Simulation summary

RPBE on r2SCAN geometries gives vacancy-mediated migration of Cd in hafnium carbide (space group Fm-3m) (C-site substitutional–vacancy pair, vacancy also on the C site) (remark: not checked against measurements; activation energies built on it missed their lab check) a migration barrier (in all three dimensions) of 3.57 eV and a top of the highest hop in which the guest moves (above the lowest guest-vacancy pair) of 2.24 eV.